According to r²SCAN, Au2Cs2Se4Th (space group C2/m) (in the Rb2ThAu2Se4 lattice) has a theoretical direct band gap of 1.294 eV. According to r²SCAN, ordered In0.5Al0.5Bi (space group R3m) has a cell volume per atom of 35.4 Å³ per atom. According to LDA (VWN), CoNiP (space group P4/nmm) has a density of states N(E) averaged over approximately EF ± 0.2 eV of 0.245 states/eV per atom. According to SevenNet-0+D3(BJ) (machine-learned potential), SeO2 (space group P42/mbc) (+2.25% shear strain between [110] and [001]) (remark: without LO-TO splitting) has a highest-frequency Γ mode without LO–TO splitting of 858 cm-1. At the TASK level, AgTl2GaF6 (space group P-3m1) shows a theoretical direct band gap of 4.957 eV. According to r²SCAN+D3(BJ), ZrTiC2 (space group P-3m1) has a cell volume per atom of 11.4 Å³ per atom. According to PBEsol, Cu2GeHgS2Te2 (space group C2) has a lowest Γ-point phonon frequency excluding acoustic modes (imaginary reported as negative) of 39.53 cm-1. At the PBEsol level, AuCs5O2Se (space group P4/mmm) (remark: doubtful) shows a direction-averaged hole mass mh (harmonic mean) of 1.655 m₀. According to LDA, ordered Zr0.5Ti0.5N (space group R-3m) has a formation energy from the elements of -2.14 eV atom⁻¹. At the vdW-DF3-opt2 level, L12 yttrium trialuminide shows a theoretical band-gap energy of 0.00 eV. According to LDA, BrClF2RbSc (space group I4/mmm) has a formation energy from the elements of -3.20 eV atom⁻¹. According to PBEsol, BaCaO6SrTe (space group Cm) has a lowest Γ-point phonon frequency excluding acoustic modes (imaginary reported as negative) of 37.47 cm-1, a relative permittivity εr (electronic contribution, averaged over directions) of 3.908 and a n∞ (orientational average) of 1.977. At the PET-OMat-S (machine-learned potential) level, Ta5V (space group P4/mmm) (uniaxial strain ε = -3% along [110]) shows a lowest Γ-point phonon frequency excluding acoustic modes (imaginary reported as negative) of 48.72 cm-1. At the MACE-MPA-0 (machine-learned potential) level, W3Mo3Al2 (space group Pmm2) (remark: without LO-TO splitting) shows a highest-frequency Γ mode without LO–TO splitting of 335 cm-1. At the SG4 level, Ba2Ca4Mg3Sr3 (space group C2/m) shows a formation energy from the elements of -0.02 eV atom⁻¹. At the r²SCAN level, La7GaO12 (space group P1) shows a formation energy from the elements of -3.40 eV atom⁻¹. According to PET-OMAD-S (machine-learned potential), HgPbSn2Te4 (space group P2/m) has a formation energy from the elements of -0.25 eV atom⁻¹. At the BEEF-vdW level, BaAg2VS4 (space group I222) shows a formation energy from the elements of -0.96 eV atom⁻¹. According to SevenNet-0 (machine-learned potential), GaAlSe3 (space group Cc) has a Debye temperature from elastic constants of 216.3 K. According to PBEsol, Al8CoNi2Pt (space group C2/m) has a cell volume per atom of 13.6 Å³ per atom. According to HSE06, ordered BaAl0.5In1.5Se2Te2 (space group Pm) (remark: doubtful: it includes the strain energy of another functional's geometry) has an E_mix (ref. BaAl2Se2Te2 and BaIn2Se2Te2, both Cccm) of 4.721 meV atom⁻¹. According to PBEsol, PtSi2Sr (space group R-3m) has a lowest Γ-point phonon frequency excluding acoustic modes (imaginary reported as negative) of 95.16 cm-1, a phonon-limited in-plane resistivity ρab at room temperature of 18.42 uOhm cm, a phonon-limited resistivity along the c axis at room temperature of 36.29 uOhm cm, an electron-phonon coupling constant λ of 0.414 and a 300 K electron mean free path of 8.831 nm. According to PET-MAD-S 1.6 (machine-learned potential), CGeSi8 (space group R3m) has a cell volume per atom of 18.4 Å³ per atom. At the r²SCAN level, Co2PtTi (space group P4/mmm) ((001) plane strained biaxially by -2.25%, remaining dimensions unchanged) (remark: doubtful) shows a lowest Γ-point phonon frequency excluding acoustic modes (imaginary reported as negative) of 158.8 cm-1.